DFT results

Crystal	Case	Method	Remark	Result
amorphous InGaZnO4 of low density (5.24 g/cm³)	O atom (bonded to 1 In, 1 Ga and 1 Zn; 3.79 Å from the defect) at an O vacancy holding one H (charge -1; as H on metal; the missing O was bonded to 2 In and 2 Zn; nearest metals Zn at 2.1 Å, In at 2.2 Å, In at 2.3 Å, Zn at 2.3 Å and Ga at 3.4 Å)	r2SCAN meta-GGA	such values missed their lab check; a learned potential made the glass; it may ionize in a larger cell; metals trap two of the electrons, and in HSE06 such forms are almost never as stable as charge +1	¹⁷O C_Q 4.84 MHz; quadrupolar asymmetry parameter ηQ 0.51
amorphous indium gallium oxide with an atomic In:Ga ratio of 1:1	O atom (bonded to 2 In and 2 Ga; 2.85 Å from the defect) at an O vacancy (charge +2; the missing O was bonded to 2 In and 1 Ga; nearest metals In at 2.2 Å, In at 2.4 Å, Ga at 2.8 Å, Ga at 3.1 Å and Ga at 3.4 Å)	LAK on r2SCAN geometries	such values missed their lab check; a learned potential made the glass; includes a lasting rearrangement of the glass	¹⁷O C_Q 3.42 MHz
amorphous In-Ga-Zn oxide (In:Ga:Zn = 4:2:3)	O atom (bonded to 2 In and 2 Zn at 2.02 to 2.24 Å), defect-free, quenched sample 4	r2SCAN meta-GGA	such values missed their lab check; a learned potential made the glass; the sign means little, as η is near 1	¹⁷O C_Q -2.63 MHz; quadrupolar asymmetry parameter ηQ 0.96
amorphous 3:1:2 indium-gallium-zinc oxide	O atom (bonded to 2 In and 2 Zn; 3.36 Å from the defect) at an O vacancy holding one H (charge -1; as H on metal; the missing O was bonded to 1 In, 1 Ga and 2 Zn; nearest metals Zn at 1.9 Å, Ga at 1.9 Å, Zn at 2.4 Å, In at 3.2 Å and Ga at 3.4 Å)	HSE06 on r2SCAN geometries	such values missed their lab check; a learned potential made the glass; it may ionize in a larger cell; metals trap two of the electrons, and in HSE06 such forms are almost never as stable as charge +1	¹⁷O C_Q -1.71 MHz